Computed values

DFT-r2SCAN run on Ba2SrCa7Mg2 in I4mm finished: N(E) within ~0.4 eV of EF = 1.111 states/eV per atom
optB86b-vdW run on Co2NiY3 in P4/mmm finished: N(E) within ~0.4 eV of EF = 0.663 states/eV per atom, electron spin polarization in an energy window around EF = -6.40 %, largest local spin magnetic moment μ_spin = 0.815 μ_B
SCAN run on Cd3La2Y in P-3m1 finished: N(E) within ~0.4 eV of EF = 0.948 states/eV per atom
DFT-PBEsol run on Ti3WZn2 in P4/mmm finished: N(E) within ~0.4 eV of EF = 0.865 states/eV per atom
r2SCAN+SOC run on ordered MgHf0.5Zr1.5In3 in I4mm finished: N(E) within ~0.4 eV of EF = 0.492 states/eV per atom
HISS run on ordered Ga2.5Al0.5N2Sb in P3m1 (remark: doubtful) finished: N(E) within ~0.4 eV of EF = 0.153 states/eV per atom
AM05 run on FeMnSi8 in Cmmm finished: N(E) within ~0.4 eV of EF = 0.483 states/eV per atom, largest local spin magnetic moment μ_spin = 0.001 μ_B
HSE12s run on Al2C4MoTi5 in P3m1 finished: N(E) within ~0.4 eV of EF = 0.247 states/eV per atom
DFT-r2SCAN run on CdMg2Te6Zn3 in P3m1 finished: N(E) within ~0.4 eV of EF = 0.329 states/eV per atom
DFT-PBEsol run on ordered In2.5Ga0.5PBi2 in C2 finished: N(E) within ~0.4 eV of EF = 0.118 states/eV per atom, VRH shear modulus G = 17.66 GPa, isotropic Young's modulus in the Voigt–Reuss–Hill (VRH) scheme = 46.70 GPa, polycrystalline Poisson's ratio ν (Hill average) = 0.322, polycrystalline longitudinal elastic wave velocity vl = 3.181 km s⁻¹, polycrystalline transverse sound velocity = 1.629 km s⁻¹
DFT-PBEsol run on Zr3O2S in P63/mmc, on the lattice of Zr3C2S finished: N(E) within ~0.4 eV of EF = 0.552 states/eV per atom
DFT-PBEsol run on TaNb5C6 in P-6 finished: N(E) within ~0.4 eV of EF = 0.557 states/eV per atom, VRH shear modulus G = 87.31 GPa, isotropic Young's modulus in the Voigt–Reuss–Hill (VRH) scheme = 235.8 GPa, highest zone-center phonon frequency of the computed cell = 783.7 cm-1, polycrystalline Poisson's ratio ν (Hill average) = 0.350, polycrystalline longitudinal elastic wave velocity vl = 6.746 km s⁻¹
DFT-r2SCAN run on Hf3S8W in P-6m2 finished: N(E) within ~0.4 eV of EF = 0.224 states/eV per atom
PBEsol+D3(BJ) run on AlGa3N2PSb in Cm finished: N(E) within ~0.4 eV of EF = 0.219 states/eV per atom
rev-vdW-DF2 run on HfIn8Ta3 in I4/mmm finished: N(E) within ~0.4 eV of EF = 0.454 states/eV per atom
DFT-PBEsol run on Hf3As4 in I-43d finished: N(E) within ~0.4 eV of EF = 0.211 states/eV per atom, VRH shear modulus G = 71.76 GPa, isotropic Young's modulus in the Voigt–Reuss–Hill (VRH) scheme = 181.7 GPa, second-order elastic constant C11 = 239.3 GPa, second-order elastic constant C12 = 74.70 GPa, second-order elastic constant C44 = 65.47 GPa